tetragonal GaNiCo$_{2}$ [I4/mmm], double counting: fixed, kelvin: 600
functional: PBEsol+DMFT at 600 K with a fixed double counting
magnetic-ion contribution to the states at the poorer edge of the DMFT gap (0 if there is no gap or a wide band sets it): 0.0 %
average long-lived magnetic moment of the Co atoms from DMFT: 0.8 μ_B